Computed values

[r2SCAN+rVV10//rev-vdW-DF2] reaction Ni(dmap)* → Ni* + dmap* on Ni/Si-terminated NiSi(010) (axes b < a < c), dmap: 1-dimethylamino-2-propoxide (remark: this method puts whole depositions too far uphill): surface reaction energy ΔE, each adsorbate in its own cell = 0.21 eV
[r2SCAN ΔSCF] hexagonal gallium mononitride, Li_Ga-Si_Ga, charge -1, atom: Si with 4 N at 1.72 to 1.80 Å, part of the defect (remark: such values missed their lab check; the frozen core may make Si's shifts 10 to 20% too large): Si 2p XPS chemical shift vs. Si on the Ga site (q = +1) = -1.01 eV, Si 2p initial-state CLS vs. Si_Ga (q = +1) = -1.03 eV, final-state relaxation contribution to the Si 2p BE shift (reference: Si on the Ga sublattice at charge +1) = 0.02 eV
[DFT (r2SCAN)] titanium(IV) carbide in Fm3̄m, cubic, point defect Cdᵢ (remark: not checked against measurements; it pushes an atom of C off its site): heat of solution of Cd from bulk cadmium = 8.57 eV
[DFT (r2SCAN)] rhombohedral lanthanum aluminium oxide in R3̄c, rhombohedral, point defect Si_O: nearest-neighbor Si-Al distance (charge state -2) = 2.18 Å, Si displacement from the ideal lattice site, charge state -2 = 0.04 Å
[hybrid DFT (HSE06)] magnesium aluminium oxide spinel in Fd3̄m, cubic, point defect Li_Al: nearest-neighbor Li-O distance (charge state +1) = 1.88 Å, Li displacement from the ideal lattice site, charge state +1 = 0.38 Å, nearest-neighbor Li-O distance (charge state 0) = 1.88 Å, Li displacement from the ideal lattice site, charge state 0 = 0.33 Å, nearest-neighbor Li-O distance (charge state -1) = 1.92 Å, Li displacement from the ideal lattice site, charge state -1 = 0.19 Å
[DFT (r2SCAN)] ordered Hf₀.₅Zr₀.₅O₂ in Pc, monoclinic, La_Hf-Vac_O, ferroelectric orthorhombic phase with alternating (001) planes of Hf and Zr, q = +1, at the O site neighboring 2 Hf at 2.04–2.13 Å and 1 Zr at 2.17 Å: average Bader charge of 2 O atoms 3.0 Å from the defect center = -1.33 e, Zr Bader charge (one atom, 3.1 Å from the defect center) = 2.61 e, O Bader charge (one atom, 3.1 Å from the defect center) = -1.36 e, average Bader charge of 2 O atoms 3.3 Å from the defect center = -1.33 e, O Bader charge (one atom, 3.4 Å from the defect center) = -1.33 e, O Bader charge (one atom, 3.7 Å from the defect center) = -1.35 e
[hybrid DFT (HSE06)] interstitial H in amorphous In-Y-O with an In/Y atomic ratio of 5/1, mean value over the sites (remark: a learned potential made the glass; not checked against measurements; leaves out levels buried in the valence band, so may be too shallow; some of its traps are shallow in r2SCAN, and may ionise in a larger cell): occupied Kohn-Sham defect eigenvalue with respect to the CBM at charge -1, OH group beside two trapped electrons = -0.73 eV
[rev-vdW-DF2] α-cristobalite SiO₂(101) slab bearing 4.9 single silanols (≡Si-OH) per square nanometer of surface, band of the bend of OH bonded to Si (mixed with the motion of the slab's own bonds; Si-O stretch of OH bonded to Si; the lower in wavenumber of 2 such; one mode per cell) at the reacting site after the step Mg-O-H* + HfCl4 → Mg-O-HfCl3* + HCl (earlier: MgCp2 binds at O-H and loses Cp as CpH, then H2O replaces the grafted group's Cp with OH, releasing CpH), 1.6 nm² surface cell (remark: such values missed their lab check in r2SCAN+rVV10; the product may have lower forms; less sure, as it couples to atoms that were held): ω_harm = 844 cm⁻¹
[hybrid DFT (HSE06)] cubic diamond (carbon), point defect Ag_C, total magnetic moment 2 μB for q = +1 and 3 μB for q = 0 (remark: the spin is unsure): trap level Et − Ev (+/0) = 1.44 eV, donor ionization energy (+/0) = 3.85 eV
[hybrid DFT (HSE06)] pseudomorphic Al0.25Ga0.75N on GaN(0001), N atom (bonded to 1 Al at 1.89 Å and 3 Ga at 1.93 to 1.98 Å; 3.2 Å from the defect's centre; 1.0 Å into the Al0.25Ga0.75N from the interface at the Ga face (0001) of GaN) at an N vacancy (charge -1; 1.0 Å into the Al0.25Ga0.75N from the interface at the Ga face (0001) of GaN) in a stack (remark: one small model of the interface; the alloy is an ordered stand-in): net charge on N from ground-state IAO population analysis = -0.91 e
[B3LYP-D4/C-PCM with no outer waters] aqueous [V(C4H4O6)(H2O)4]⁺, octahedral, triplet, ligand bound by 1 alcohol O and 1 carboxyl O, protonated at alcohol O and carboxyl O; ligand, in any protonation state: L-tartrate: highest vibrational wavenumber in the harmonic approximation = 3817 cm⁻¹
[ωB97M-V/SMD//B3LYP-D4] aq. reaction producing NH₃ + HfF(OH)₃ from HF + Hf(OH)₃(NH₂), in pure water, 1 M undissociated molecules, continuum solvation only (remark: checked against only a few measurements; the continuum hydrates HF too weakly): reaction free energy at 25 °C = -125.4 kJ mol⁻¹, electronic energy of reaction = -128.9 kJ mol⁻¹